At the r2SCAN level, cubic ScPt2 (No. 227) (remark: doubtful: it includes the strain energy of another functional's geometry) shows a ΔHf of -1.02 eV per atom. At the PBEsol level, cubic Cs4Cl3F (No. 221) shows a bulk modulus of 16 GPa. According to optB86b-vdW, L12 PdCu3 (Pm-3m) (+1.6% biaxial strain in the (001) plane) (remark: doubtful) has an average vF of 7.003 10⁵ m/s. At the PBEsol level, rock-salt TiC (Fm-3m) shows a length of lattice vector a of 4.293 angstrom, a crystallographic density Dx of 5.028 g cm⁻³, a mean distance to the closest neighbouring atom of 2.146 angstrom, a minimum first-shell distance around C of 2.146 angstrom and a longest C bond length in the first coordination shell of 2.146 angstrom. Measurements on TiC (Fm-3m) find a = 4.32 Å and a density of 4.9 g/cm³ (cubic).